Simulation summary

formula; symmetry; system; functional; result
β-As2Te3; R-3m; +0.8% uniaxial strain along [0001]; LDA; "energy relative to the unstrained cell 0.238 meV/atom; uniaxial stress, positive in tension 0.326 GPa"
VTi3Se8; P-3m1; -; rev-vdW-DF2; "density of states within about 0.4 eV of the Fermi level 0.493 states/eV per atom; spin polarisation near the Fermi level 19.79 %; largest spin moment on one atom 1.034 μB"
ordered Hf1.5Zr0.5OTe; P3m1; fixed Hf3ZrC2Te2 cell; MACE-MPA-0 (machine-learned potential); "elastic constant C44 72.45 GPa; Poisson's ratio (Hill average) 0.342; longitudinal speed of sound in a polycrystal 4.416 km/s; transverse speed of sound in a polycrystal 2.164 km/s; elastic Debye temperature 278.4 K"
Li2TeF6; P-31c; -; HSE06+BSE; "binding energy of the lowest direct exciton 1.588 eV; energy of the lowest bright exciton 3.398 eV; refractive index at 589 nm with excitons 1.761"